compound	symmetry	case	measured	functional	result
Cu₃Ta₁₃	#38	-	-	GGA-PBEsol	mean density of states in a window of roughly ±0.4 eV centred on EF 0.879 states/eV per atom
chalcopyrite CuAlS₂	-	-	refractive index = 2.4 (chalcopyrite)	r²SCAN	strong-absorption edge at α = 10 × 10⁴ cm⁻¹ 3.418 eV; spectral reflectance at 589 nm 20.76 %; refractive index at a wavelength of 589 nm 2.674; extinction coefficient κ (λ = 589 nm) 0.000; refractive index at a wavelength of 193 nm 2.708; extinction coefficient κ (λ = 193 nm) 0.999
Ir3Ni2Cu	P3m1	-	-	GGA-PBEsol	formation energy 0.09 eV/atom
AlSr₂NbO₆	#123	P4/mmm order with 67% unlike pairs	-	r²SCAN	mean atomic volume 11.9 Å3/atom